DFT results

crystal, symmetry, case, theory, mean atomic volume [A^3/atom]
CaMgAl, P-62m, -, r2SCAN, 25.7
Ag2 Au1 Rb1 S2, "C2/m, No. 12", -1.6% biaxial strain in the (010) plane, PBEsol, 26.9